Computed values

Within AM05, the (11-20) surface of Sr2NiCuP2 [P-6m2] (9.9 Å film) is found to have a work function of 2.8 eV.
Within DFT-LDA, a 2D slab of Pb2KC2O6F [P63/mmc, no. 194] (layer number N = 1) is found to have a conduction-band effective mass of 1.38 m0.
In2Cu2Hf2SeS5 [Pm] was studied in GGA-PBEsol, where its alloy formation enthalpy from the P21/m parent compounds InCuHfSe3 and InCuHfS3 equals 7.477 meV per atom.
Pb6SeS5 [P-62m, no. 189] was studied in r²SCAN, where its Voigt–Reuss–Hill shear modulus equals 26.09 GPa, its Hill-averaged Young's modulus equals 67.59 GPa, its polycrystalline Poisson's ratio ν (Hill average) equals 0.295, its v_L (polycrystal) equals 3.469 km/s, its speed of sound (shear waves, polycrystal) equals 1.869 km/s and its elastic-constant Debye temperature T_D equals 205.9 K.
The (101) face of Cu4Ni2Sc [I4/mmm, no. 139] (3.7 Å thick film) was studied in r²SCAN, where its specific surface energy equals 2.0 J/m2.
The (001) face of SnZnCa [Pnma, no. 62] (4.0 Å thick film) was studied in MACE-MPA-0 (machine-learned potential), where its specific surface energy equals 0.8 J/m2.
Ba_Cs in Zn2Mg2CsAs3 [P-4m2, no. 115] (1 in every 4 substituted) was studied in GGA-PBEsol, where its substitution energy equals -0.4 eV.
W_Mo in a sheet of MoCu2Se4 (1 in every 4 substituted) was studied in HSE12s, where its ionisation energy equals 6.0 eV.
Neutral V_Hf (site 2 of 2) in SnHf2Pb3O9 [P3m1, no. 156] (30-atom supercell, referenced to the pure elements) was studied in HSE (remark: doubtful: it includes the strain energy of another functional's geometry), where its E_f equals 17.3 eV.
Within r²SCAN, PbNaCsF6 [P312, no. 149] is found to have a computed widest band gap in the vicinity of the Fermi level of 4.521 eV and a computed HOMO-LUMO gap of 4.521 eV.
Within r²SCAN, InAl5SbAs5 [Pm] is found to have a theoretical density of 4.169 g/cm3, an average nearest-neighbour interatomic distance of 2.491 Å, a unit-cell edge length a of 7.138 Å, a unit-cell edge length b of 4.123 Å, a c lattice constant of 10.10 Å and an angle β between the conventional lattice vectors a and c of 90.08 degrees.
Within r2SCAN+SOC, the (100) face of Al8Rh [I4/mmm, no. 139] (12.6 Å thick film) is found to have a work function of 4.0 eV.